{"compound": "a C vacancy near the interface of SiO2 on 4H-SiC(1-100)", "system": "0.2 Å into the 4H-SiC from interface 2, at a site bonded to 1 O + 3 Si", "method": "TASK", "remark": "one site in one model; shallow levels aren't counted; the defect moves or rebonds away from this site; includes a wider rearrangement of the stack", "stable charge across the gap of 4H-SiC [e]": 0.00}